H-transfer step from adsorbed CH<sub>2</sub>CHCH to the Mo(110) surface, CH<sub>2</sub>CHCH* → CHCHCH* + H* by r²SCAN+rVV10//rev-vdW-DF2 (remark: the same calculation in rev-vdW-DF2 missed its lab check) -> E<sub>a</sub> from the adsorbed reactant 0.40 eV
the gas-phase dissociative electron attachment e⁻ + WCl6 → WCl5 + Cl⁻ by PBE0-D3(BJ)//ωB97X-D3(BJ) (remark: not checked against measurements) -> thermochemical threshold at 0 K -1.34 eV